Computed values

compound; system; theory; remark; result
amorphous InGaZnO4; "O atom (bonded to 2 In and 1 Ga; 2.96 Å from the defect) at interstitial H (charge -1; as a hydroxyl; nearest metals Ga at 2.4 Å, Ga at 2.5 Å, Ga at 2.7 Å, In at 2.8 Å and Ga at 2.9 Å)"; LAK on r²SCAN geometries; "such values missed their lab check; a learned potential made the glass; it may ionize in a larger cell; metals trap two of the electrons, and in HSE06 such forms are almost never as stable as charge +1"; quadrupole coupling C_Q of ¹⁷O 4.93 MHz
amorphous In-Ga-Zn oxide (In:Ga:Zn = 1:2:1); O atom (bonded to 1 In and 2 Ga at 1.84 to 2.08 Å), defect-free, quenched sample 3; r²SCAN with semicore states; "such values missed their lab check; a learned potential made the glass"; quadrupole coupling C_Q of ¹⁷O 6.65 MHz
amorphous In-Ga-Zn oxide (In:Ga:Zn = 1:1:2); "O atom (bonded to 1 In, 1 Ga and 2 Zn; to 1 Ga and 2 Zn without the defect; 3.09 Å from the defect) at an O vacancy holding one H (charge +1; as H on metal; the missing O was bonded to 1 In and 2 Zn; nearest metals Zn at 1.8 Å, In at 2.0 Å, Zn at 2.8 Å, Zn at 2.9 Å and Zn at 3.0 Å)"; DFT-r2SCAN; "such values missed their lab check; a learned potential made the glass"; "quadrupole coupling C_Q of ¹⁷O 2.87 MHz; field-gradient asymmetry η 0.61"
amorphous 4:1:1 indium-gallium-zinc oxide; "O atom (neighbours In at 2.10 Å (which has 5 O), Zn at 2.15 Å (4 O), In at 2.15 Å (5 O), In at 2.19 Å (6 O); 2.65 Å from the defect) at an O vacancy holding one H (charge +1; as H on metal; the missing O was bonded to 3 In and 1 Ga; nearest metals In at 2.2 Å, In at 2.3 Å, Zn at 2.8 Å, In at 2.8 Å and Ga at 3.3 Å)"; HSE06 on r²SCAN geometries; "such values missed their lab check; a learned potential made the glass"; "quadrupole coupling C_Q of ¹⁷O -2.79 MHz; field-gradient asymmetry η 0.51"
a-In2O3; "O atom (bonded to 4 In; 3.44 Å from the defect) at interstitial H (charge -1; as a hydroxyl; nearest metals In at 2.4 Å, In at 2.5 Å, In at 2.6 Å, In at 2.8 Å and In at 3.1 Å)"; DFT-r2SCAN; "such values missed their lab check; a learned potential made the glass; the structure isn't a minimum in HSE06; metals trap two of the electrons, and in HSE06 such forms are almost never as stable as charge +1; includes a lasting rearrangement of the glass"; "quadrupole coupling C_Q of ¹⁷O 2.92 MHz; field-gradient asymmetry η 0.55"
amorphous In-Ga-Zn oxide (In:Ga:Zn = 4:2:3); "O atom (bonded to 3 In and 1 Ga; 3.05 Å from the defect) at an O vacancy holding one H (charge +1; as H on metal; the missing O was bonded to 3 In; nearest metals In at 2.0 Å, In at 2.2 Å, In at 2.2 Å, Ga at 3.0 Å and Zn at 3.1 Å)"; LAK on r²SCAN geometries; "such values missed their lab check; a learned potential made the glass"; quadrupole coupling C_Q of ¹⁷O 2.60 MHz
amorphous In-Ga oxide (In:Ga = 1:1); O atom (bonded to 2 Ga at 1.80 to 1.83 Å), defect-free, quenched sample 4; HSE06 on r²SCAN geometries; "such values missed their lab check; a learned potential made the glass"; quadrupole coupling C_Q of ¹⁷O -5.84 MHz
In-Zn-O in the amorphous phase (In:Zn at. ratio 2:1); O atom (bonded to 3 In and 1 Zn at 2.08 to 2.19 Å), pristine, quenched model 1; DFT-r2SCAN; "such values missed their lab check; a learned potential made the glass"; "quadrupole coupling C_Q of ¹⁷O 1.50 MHz; field-gradient asymmetry η 0.65"
amorphous 10:1:1 indium-gallium-zinc oxide; "O atom (bonded to 4 In; 3.18 Å from the defect) at interstitial H (charge -1; as a hydroxyl; nearest metals In at 2.4 Å, In at 2.5 Å, In at 2.6 Å, In at 2.9 Å and In at 3.1 Å)"; LAK on r²SCAN geometries; "such values missed their lab check; a learned potential made the glass; it may ionize in a larger cell; metals trap two of the electrons, and in HSE06 such forms are almost never as stable as charge +1"; quadrupole coupling C_Q of ¹⁷O 2.23 MHz
amorphous 1:4:1 indium-gallium-zinc oxide; "O atom (bonded to 3 Ga; 2.96 Å from the defect) at an O vacancy (charge 0; the missing O was bonded to 3 Ga; nearest metals Ga at 1.5 Å, Ga at 1.7 Å, Ga at 2.3 Å, Ga at 3.1 Å and Zn at 3.1 Å)"; LAK on r²SCAN geometries; "such values missed their lab check; a learned potential made the glass"; quadrupole coupling C_Q of ¹⁷O 4.72 MHz
amorphous 3:1:2 indium-gallium-zinc oxide; "O atom (bonded to 2 In, 1 Ga and 1 Zn; 3.11 Å from the defect) at interstitial H (charge +1; as a hydroxyl; nearest metals Zn at 2.3 Å, Zn at 2.4 Å, In at 2.6 Å, In at 2.6 Å and In at 2.8 Å)"; LAK on r²SCAN geometries; "such values missed their lab check; a learned potential made the glass"; quadrupole coupling C_Q of ¹⁷O 3.10 MHz
amorphous In-Ga-Zn oxide (In:Ga:Zn = 1:3:6); "O atom (bonded to 1 In, 1 Ga and 2 Zn; 2.48 Å from the defect) at an O vacancy (charge +2; the missing O was bonded to 1 Ga and 3 Zn; nearest metals Zn at 2.0 Å, Zn at 2.5 Å, Zn at 2.7 Å, Ga at 2.8 Å and Ga at 3.1 Å)"; HSE06 on r²SCAN geometries; "such values missed their lab check; a learned potential made the glass; includes a lasting rearrangement of the glass; the sign means little, as η is near 1"; quadrupole coupling C_Q of ¹⁷O 1.74 MHz